We ran r2SCAN on KTiTe2 (P2/c) (remark: the magnetic order is undecided) and found that its max. atomic moment is 0.96 μ_B and its saturation magnetic polarisation Js is 0.10 T.
When InCoCuO4 (Imma) is calculated with r2SCAN+U, the max. atomic moment is 0.66 μ_B, the saturation magnetic polarisation Js is 0.00 T and the energy change from FM to the most stable non-FM ordering is -9 meV per magnetic atom.
When Fe2NiCl6 (I-42d) is calculated with r2SCAN+U+rVV10, the max. atomic moment is 3.60 μ_B, the saturation magnetic polarisation Js is 0.61 T and the energy change from FM to the most stable non-FM ordering is 1 meV per magnetic atom.
When AlCo4Mn2Si (P4/mmm) is calculated with r2SCAN, the max. atomic moment is 3.08 μ_B, the saturation magnetic polarisation Js is 1.18 T, the magnitude of the spin polarization at the Fermi level is 92 % and the energy change from FM to the most stable non-FM ordering is 117 meV per magnetic atom.
When V4O5 (I4/m) is calculated with r2SCAN+U, the max. atomic moment is 1.78 μ_B, the saturation magnetic polarisation Js is 0.00 T and the energy change from FM to the most stable non-FM ordering is -214 meV per magnetic atom.
When Os3Mn2La3O14 (C2) is calculated with r2SCAN+U, the max. atomic moment is 4.07 μ_B, the saturation magnetic polarisation Js is 0.00 T and the energy change from FM to the most stable non-FM ordering is -40 meV per magnetic atom.
When Ga8RhCo4Mn2 (P4/mmm) is calculated with r2SCAN, the max. atomic moment is 3.55 μ_B, the saturation magnetic polarisation Js is 0.23 T and the magnitude of the spin polarization at the Fermi level is 35 %.
We ran r2SCAN on NiCoCr3SiC (F-43m) (remark: the magnetic order is undecided) and found that its max. atomic moment is 2.00 μ_B, its saturation magnetic polarisation Js is 0.09 T, its magnitude of the spin polarization at the Fermi level is 33 % and its energy change from FM to the most stable non-FM ordering is -61 meV per magnetic atom.
We ran r2SCAN+U on ScCoCuF7 (P21/c) (remark: the magnetic order is undecided) and found that its max. atomic moment is 2.60 μ_B, its saturation magnetic polarisation Js is 0.19 T and its energy change from FM to the most stable non-FM ordering is -9 meV per magnetic atom.
We ran r2SCAN on Ir2O3F (P-1) (remark: the magnetic order is undecided) and found that its max. atomic moment is 0.15 μ_B, its saturation magnetic polarisation Js is 0.05 T, its magnitude of the spin polarization at the Fermi level is 11 % and its energy change from FM to the most stable non-FM ordering is 0.0 meV per magnetic atom.
When MnNiMgO4 (C2/c) is calculated with r2SCAN+U, the max. atomic moment is 2.66 μ_B, the saturation magnetic polarisation Js is 0.00 T and the energy change from FM to the most stable non-FM ordering is -28 meV per magnetic atom.
We ran r2SCAN on Mn2CrTeS2 (Ibam) and found that its max. atomic moment is 4.07 μ_B, its saturation magnetic polarisation Js is 0.00 T and its energy change from FM to the most stable non-FM ordering is -156 meV per magnetic atom.
We ran r2SCAN on Sc3Sr3Sb4 (C2/m) (remark: the magnetic order is undecided) and found that its max. atomic moment is 0.39 μ_B, its saturation magnetic polarisation Js is 0.00 T, its magnitude of the spin polarization at the Fermi level is 0.00 % and its energy change from FM to the most stable non-FM ordering is -1 meV per magnetic atom.
We ran r2SCAN on Cr3Sc2Ge4 (Pnma) and found that its max. atomic moment is 2.99 μ_B, its saturation magnetic polarisation Js is 0.00 T and its magnitude of the spin polarization at the Fermi level is 0.00 %.
We ran r2SCAN+U+rVV10 on SnTi2O4 (P21/c) and found that its max. atomic moment is 0.67 μ_B, its saturation magnetic polarisation Js is 0.00 T and its energy change from FM to the most stable non-FM ordering is -21 meV per magnetic atom.
We ran r2SCAN+U on VCuLi2O4 (Imma) and found that its max. atomic moment is 0.84 μ_B, its saturation magnetic polarisation Js is 0.16 T and its energy change from FM to the most stable non-FM ordering is -19 meV per magnetic atom.